Computed values

Compound & Space group & Case & measured & Functional & Remark & Result \\
\hline
Ru$_{2}$P & Pnma, no. 62 & (010)-oriented surface, 7.7 Å thick film & - & DFT-PBEsol & - & vacuum work function 4.99 eV \\
body-centered cubic Mo & - & (111)-oriented surface, 9.9 Å thick film & work function 4.55 eV (bcc, single crystal, (111) face) & DFT-PBEsol & - & vacuum work function 4.10 eV \\
ordered WNbSe$_{1.5}$S$_{0.5}$Te$_{2}$ & P3m1, no. 156 & - & - & rVV10 & - & formation enthalpy -0.41 eV/atom \\
CuAu-type In$_{0.5}$Ga$_{0.5}$P & - & - & - & PET-MAD-S 1.6+D3(BJ) (machine-learned potential) & - & volume per atom 22.5 Å^3/atom \\
β-Si$_{3}$N$_{4}$ & - & $\mathrm{C_{N}}$ center (site 1 of 2), 3.12% C-doped & - & PBE0@PBE & - & theoretical gap between the highest occupied and lowest unoccupied levels 3.103 eV; total spin magnetic moment of the cell 1 μ_B; highest spin moment of any atom 0.224 μ_B \\
Mo4Se4TeS3 & Cm & As substituting for Se (site 1 of 4), 1 in 8 & - & DFT (LDA) & doubtful: it includes the strain energy of another functional's geometry & substitutional energy 1.45 eV \\
As$_{2}$S$_{3}$ & - & neutral $\mathrm{Va_{S}}$ center (site 1 of 2) in a sheet, 30-atom supercell & - & DFT-PBEsol & - & ionisation energy 5.21 eV \\
KFeSe2 & C2/c & - & ordered moment 3 μB (for Fe, moment perpendicular to chain) & DFT-HSE06 & - & theoretical largest spacing between adjacent energy levels near the Fermi level 1.822 eV; theoretical gap between the highest occupied and lowest unoccupied levels 1.822 eV; highest spin moment of any atom 3.514 μ_B \\
zinc-blende CuCl & F-43m & (110) surface, 11.2 Å film & - & DFT-PBEsol & - & surface energy γ -0.10 J m-2 \\
Ba2NbRuO6 & Fm-3m & La substituting for Ba, 1 in 8 & - & DFT-PBE & - & total spin magnetic moment of the cell 2.994 μ_B; highest spin moment of any atom 0.463 μ_B \\
LiSnSb & Cmc2$_{1}$, no. 36 & (100)-oriented surface, 6.4 Å thick film & - & DFT-PBEsol & - & surface energy γ 0.42 J m-2 \\
ordered PbS$_{0.5}$Se$_{0.5}$ & R$\bar{3}$m, no. 166 & (11$\bar{2}$0)-oriented surface, 8.6 Å thick film & - & revPBE & doubtful: it includes the strain energy of another functional's geometry & surface energy γ 0.14 J m-2 \\